Calculated properties

When the MgZr$_{2}$Pt (110) surface in No. 99 (7.0 Å film) is calculated with r2SCAN, the mean distance to the nearest neighbour is 2.801 Å, the distance between the film's outermost nuclei is 4.947 Å and the shortest distance between two atoms is 2.665 Å.

When Nb substituting for Co (6-fold site) in Hf4Co7Ge6 in Im-3m (1 in 14) is calculated with HSE06, the density of states within about 0.4 eV of the Fermi level is 0.303 states/eV per atom.

We ran PBEsol on the (11-20) surface of NaHS in R3m (19.9 Å film) and found that its ionization potential is 5.4 eV.

When Ti substituting for Mn in MnFe7 in P4/mmm (1 in 4) is calculated with PBEsol (remark: doubtful), the lattice constant a is 3.951 Å, the lattice constant c is 5.589 Å, the mean distance from the doped site to its 8 nearest neighbours is 2.454 Å and the change in volume per atom is 1.055 %.

When Hg substituting for In in InBi in P-6m2 (1 in 18) is calculated with PBEsol (remark: doubtful: the cells may differ in a second way, such as a distortion that only some of them made, so their differences needn't come from the stated change), the density of states within about 0.4 eV of the Fermi level is 0.511 states/eV per atom.

When a Zn$_{V}$ center in scheelite-type YVO$_{4}$ (1 in 4) is calculated with MS2, the net spin moment of the cell is 3 μB and the largest spin moment on one atom is 0.645 μB.

As measured, PtSi (Pnma) has a work function of 4.97 eV. We ran WC on the orthorhombic PtSi (110) surface in No. 62 (4.5 Å film) and found that its work function is 5.0 eV.

When the Ti$_{2}$Te$_{3}$ (010) surface in No. 12 (7.5 Å film) is calculated with TM, the ionization potential is 4.4 eV.

We ran r2SCAN on a Bi$_{Se}$ center in ordered MgSe$_{0.25}$Te$_{0.75}$ in No. 160 (1 in 4) and found that its theoretical widest gap near the Fermi level is 1.351 eV and its theoretical gap between filled and empty levels is 0.382 eV.

When an Au$_{Pt}$ center (next to 6 Al and 3 Zr) in ZrPtAl in No. 190 (1 in 12) is calculated with HSE03, the density of states within about 0.4 eV of the Fermi level is 0.330 states/eV per atom.

When the Zr$_{3}$W$_{3}$N$_{4}$ (100) surface in No. 5 (3.9 Å film) is calculated with HSE06, the theoretical band gap is 0.0 eV.

We ran r2SCAN on a Vac$_{S}^{×}$ center (next to 2 Pb, 3 Rb and 1 Th) in Rb$_{2}$ThPbS$_{4}$ in No. 10 (32-atom cell) and found that its mean outward shift of the defect site's first shell of neighbours is -0.037 Å and its largest shift of a host atom is 0.342 Å.

When a freestanding sheet of Cu$_{2}$CrS$_{4}$ in No. 111 (1 layer) is calculated with LDA, the ionization potential is 5.7 eV.

We ran LDA on SrCu in No. 166 (remark: doubtful) and found that its mean Fermi velocity is 4.424 10⁵ m/s.

We ran PBEsol on a (100) film of YCu2Si2 (about 8 Å thick, with Au for the outermost Cu) and found that its mean distance to the nearest neighbour is 2.464 Å, its height between the outermost atoms is 6.429 Å and its distance from a replaced site to the nearest atom of the rest of the film is 2.386 Å.

We ran r2SCAN+rVV10 on the (10-10) surface of Ca3NiIn3Ge2 in P-62m (18.9 Å film) and found that its density of states within about 0.2 eV of the Fermi level is 0.438 states/eV per atom.

When a Pt$_{Ti}^{×}$ center in TiPt$_{2}$S$_{2}$Se$_{4}$ in No. 164 (36-atom cell, from the pure elements) is calculated with rVV10, the formation energy is 3.3 eV.

When a Ga$_{Al}$ center in Heusler ScPd$_{2}$Al in No. 225 (1 in 8) is calculated with r2SCAN, the lattice constant a is 6.342 Å, the mean distance from the doped site to its 8 nearest neighbours is 2.776 Å and the change in volume per atom is -0.019 %.

We ran r2SCAN on a Zr$_{Bi}$ center in tetragonal zircon BiVO$_{4}$ in No. 141 (1 in 6) (remark: doubtful: the cell isn't fully relaxed) and found that its net spin moment of the cell is 1 μB and its largest spin moment on one atom is 0.273 μB.

When the Fe$_{2}$HfF$_{8}$ (110) surface in No. 121 (7.0 Å film) is calculated with PBEsol, the magnetic moment is 0.7 μB/atom.

When a sheet of HfSnSSe3 is calculated with LAK, the ionization potential is 6.5 eV.

We ran PBEsol on the Co$_{2}$PtNi$_{3}$ (010) surface in No. 38 (7.7 Å film) and found that its work function is 4.8 eV.

When the (100) surface of HgGeSe in Pmn21 (7.8 Å film) is calculated with HLE17, the theoretical smallest direct gap is 1.091 eV.

When the (11-20) surface of Rb2KAt3 in P-3m1 (10.4 Å film) is calculated with r2SCAN, the surface energy is 0.2 J/m2.